Simulation summary

Compound; Space group; Case; Method; Mean distance from N to 2 O neighbours (for the defect's N) [Å]
β-Ga2O3; C2/m; N on O's site next to Zn on Ga's site, charge +3, at a 4-fold site of Ga and a 3-fold site of O, C1 but nearly Cs symmetry; HSE06 at r2SCAN's lattice; 1.357